Within r2SCAN+U, lead manganite in C2/c, no. 15 is found to have a VB1–VB2 splitting in the spin channel of the VBM of 0.00 eV.
Within r2SCAN+U, Mg2FeO3 (magnesium iron oxide) in P-1, no. 2 is found to have a VB1–VB2 splitting in the spin channel of the VBM of 1.04 eV.
Within r2SCAN+rVV10, RbYCuBr6 (rubidium yttrium copper bromide) in P1, no. 1 is found to have a VB1–VB2 splitting in the spin channel of the VBM of 0.10 eV.
Within r2SCAN+U, kieserite-type CoSeO4·H2O is found to have a VB1–VB2 splitting in the spin channel of the VBM of 0.00 eV.